Computed values

| Compound | Symmetry | Case | Theory | Remark | Result |
|---|---|---|---|---|---|
| lead tin oxide (PbSnO₂) | Pmmn, No. 59 | - | r2SCAN+rVV10 | - | median optical excitation energy 1.900 eV |
| C8H4N2 | P21/c | at 3 GPa | non-SCC DFTB+LJ (tight binding) | - | electron effective mass m* 4.86 m0 |
| Ni-Co-In compound NiCo₆In | P4/mmm, No. 123 | - | MACE-MPA-0 (machine-learned potential) | - | ΔH_f 0.12 eV/atom |
| titanium ruthenium platinum silicide (TiRuPt₂Si₅) | P3m1, No. 156 | [0001] axis strained uniaxially by -1.5% | r²SCAN | - | strain averaged over the two transverse directions 0.559 % |
| Cs2SH2Br4 | I4/mmm | - | PET-MAD-S 1.6 (machine-learned potential) | - | Voigt–Reuss–Hill shear modulus 5.05 GPa; Young's modulus E in the Hill approximation 12.81 GPa; elastic stiffness constant C11 13.07 GPa; elastic stiffness constant C12 6.54 GPa; elastic stiffness constant C13 6.32 GPa; elastic stiffness constant C33 19.69 GPa |
| Rb₂K₂AgAuAs₂ | Pm, No. 6 | - | revM11 | - | calculated bandgap 5.57 eV |
| Ni-Pd-Cu-Sn compound Ni₃Pd₂CuSn₂ | Pm, No. 6 | - | OFR2 | doubtful: it includes the strain energy of another functional's geometry | ΔH_f -0.21 eV/atom |
| In3GaAs4 | I4/mmm | at 0.5 GPa | MN15-L | - | density of states N(E) averaged over approximately E_F ± 0.2 eV 0.543 states/eV per atom |
| YIn2AlN4 | P4/mmm | - | SevenNet-l3i5 (machine-learned potential) | - | cell volume per atom 12.7 Å³ per atom |
| Mo-Co compound Mo₂Co | I4/mcm, No. 140 | [110] axis strained uniaxially by -2.25% | SevenNet-0 (machine-learned potential) | - | cell volume per atom 14.2 Å³ per atom |
| NbPtSTe3 | P3m1 | - | r2SCAN+SOC | doubtful: it includes the strain energy of another functional's geometry | ΔH_f -0.53 eV/atom |
| Y-Hf-Al compound YHf₂Al₄ | I4/mmm, No. 139 | - | MACE-MPA-0 (machine-learned potential) | - | minimum optical phonon frequency ω_min at the Γ point (imaginary modes negative) 50.78 cm^-1 |